Simulation summary

formula; symmetry; theory; remark; result; measured
TaAl2W3; P4/mmm; HSE06; -; density of states within about 0.2 eV of the Fermi energy 0.571 states/eV per atom; -
Mn2InB2; Cmmm; r2SCAN; -; density of states within about 0.2 eV of the Fermi energy 0.468 states/eV per atom; -
FeCo; Amm2; HSE12; doubtful: it relaxed to a cell whose proportions differ from the given one's by over 8%; "density of states within about 0.2 eV of the Fermi energy 0.252 states/eV per atom; spin polarisation near the Fermi level -22.63 %; highest spin moment of any atom 3.409 Bohr magnetons"; FeCo (CuZn type, Pm-3m): ordered moment 3 μB (for Fe, ordered state)
Hf2IrAl3; R-3m; LDA; -; density of states within about 0.2 eV of the Fermi energy 0.621 states/eV per atom; -
Ni2In3; P-3m1; HSE06; -; density of states within about 0.2 eV of the Fermi energy 0.274 states/eV per atom; -
KAg2Cu3P2; R-3m; PBEsol; -; "density of states within about 0.2 eV of the Fermi energy 0.122 states/eV per atom; G_Hill 21.76 GPa; VRH-averaged elastic modulus E 53.50 GPa; single-crystal elastic constant C11 108.9 GPa; single-crystal elastic constant C12 49.89 GPa; single-crystal elastic constant C13 21.21 GPa"; -
CdBiP; C2; PBEsol; -; "density of states within about 0.2 eV of the Fermi energy 0.055 states/eV per atom; G_Hill 14.13 GPa; VRH-averaged elastic modulus E 36.97 GPa; isotropic Poisson ratio (VRH) 0.308; aggregate compressional wave velocity V_P 2.648 km/s; v_t (polycrystal) 1.395 km/s"; -
Ti2TaVC4; R-3m; r2SCAN+SOC; -; density of states within about 0.2 eV of the Fermi energy 0.318 states/eV per atom; -